DFT results

crystal, symmetry, system, method, remark, result
Ba₂BrInO₃, #129, -, r2SCAN meta-GGA, -, electronic permittivity 3.97; ionic permittivity 15.7; refractive index 1.99; birefringence 0.010; reflectance below the gap 0.110; electronic polarisability 16.8 Å³ per formula unit
K2La2Ti3O10, I4/mmm, electrons, r2SCAN+SOC, -, Seebeck coefficient at 900 K (doping 1e+18 per cm³) -571 μV/K; Seebeck coefficient at 900 K (doping 1e+19 per cm³) -373 μV/K; Seebeck coefficient at 900 K (doping 1e+20 per cm³) -180 μV/K; Seebeck coefficient at 900 K (doping 1e+21 per cm³) -74 μV/K
CrLaS₃, #62, -, r2SCAN meta-GGA, -, mean phonon frequency (La) 111 cm-1; mean phonon frequency (Cr) 220 cm-1; mean phonon frequency (S) 245 cm-1
CdCu₂GeSe₂Te₂, #5, CB electrons, r2SCAN+SOC, "The undoped crystal's own electrons and holes change the coefficient by 10 μV/K or more up to 10¹⁹ per cm³ at 600 K and up to 10¹⁹ at 900 K, and the second set's often at heavier doping and lower temperature too. Those values hang on the gap, and on giving electrons and holes the same relaxation time. r2SCAN usually makes a gap too narrow. HSE06 gives these bands a gap of 0.69 eV", Seebeck coefficient at 300 K (doping 1e+18 per cm³) -159 μV/K; Seebeck coefficient at 300 K (doping 1e+19 per cm³) -114 μV/K; Seebeck coefficient at 300 K (doping 1e+20 per cm³) -61 μV/K
NaFe2(HPO4)(PO4), P-1, -, r2SCAN+U and HSE06, -, static permittivity 6.6
LiLa2RuO6, P21/c, -, r2SCAN meta-GGA, -, mean phonon frequency (Li) 342 cm-1; mean phonon frequency (La) 124 cm-1; mean phonon frequency (Ru) 264 cm-1; mean phonon frequency (O) 396 cm-1
In₃ScTe₆Y₂, #12, -, HSE06+SOC, -, undoped Seebeck coefficient (300 K) -1 μV/K; undoped Seebeck coefficient (600 K) 10 μV/K; undoped Seebeck coefficient (900 K) 19 μV/K
Ba3ScIrO6, R-3c, -, r2SCAN meta-GGA, -, highest phonon frequency 596 cm-1; highest longitudinal phonon frequency at gamma 596 cm-1; mean phonon frequency 283 cm-1; Debye temperature of the mean phonon frequency 542 K; widest phonon gap 9 cm-1; zero point energy 52.6 meV/atom